Computed values

Ag4TeF10 (I4/m) by r2SCAN -> d ln M/d ln V 0.11, bulk modulus of elasticity 82.8 GPa
CrIr2Zn (P4/mmm) by r2SCAN -> d ln M/d ln V 1.54, bulk modulus of elasticity 232 GPa
Co2Ga (Pnma) by r2SCAN -> d ln M/d ln V 0.54, bulk modulus of elasticity 162 GPa
Cu3Cr4P6O24 (P-1, no. 2) by r2SCAN+U -> d ln M/d ln V 0.08, bulk modulus of elasticity 143 GPa
MoScN2 (R-3m, no. 166) by r2SCAN -> d ln M/d ln V 4.63, bulk modulus of elasticity 255 GPa
Sc4RuZn (P4/mmm) by r2SCAN -> d ln M/d ln V -3.45, bulk modulus of elasticity 74.9 GPa
Fe4NdB4 (P42/n, no. 86) by r2SCAN (remark: 4f moments left out) -> d ln M/d ln V 2.39, bulk modulus of elasticity 159 GPa
Y2TiAl3 (R-3m) by r2SCAN -> d ln M/d ln V 2.33, bulk modulus of elasticity 81.7 GPa
Hf2Fe9Al8 (R-3m) by r2SCAN -> d ln M/d ln V 1.41, bulk modulus of elasticity 124 GPa
CrAlGeO6 (P42nm, no. 102) by r2SCAN+U -> d ln M/d ln V 2.95, bulk modulus of elasticity 238 GPa
Mn2DySi2 (I4/mmm, no. 139) by r2SCAN (remark: 4f moments left out) -> d ln M/d ln V 1.00, bulk modulus of elasticity 130 GPa
ThCr2Si2-type Co2TlS2 (I4/mmm, no. 139) by r2SCAN -> d ln M/d ln V 0.09, bulk modulus of elasticity 53.0 GPa